Crystal & System & Theory & Remark & 2D density of N(film)···Cu(electrode) close contacts [per nm²] & Minimum d(N–Cu) across the interface (film N, electrode Cu) [Å] & Mean interfacial bond length between film N and electrode Cu [Å] & 2D density of Al(film)···Cu(electrode) close contacts [per nm²] & Minimum d(Al–Cu) across the interface (film Al, electrode Cu) [Å] & Mean interfacial bond length between film Al and electrode Cu [Å] \\
\hline
wurtzite AlN(0001) capacitor with short-circuited Cu(111) electrodes & 8 cation planes thick, fcc Cu strained to fit the film, abrupt single-domain model, at the interface that the polarization points away from & r²SCAN+rVV10 & not checked against measurements & 16.0 & 1.97 & 2.11 & 24.0 & 2.62 & 2.82 \\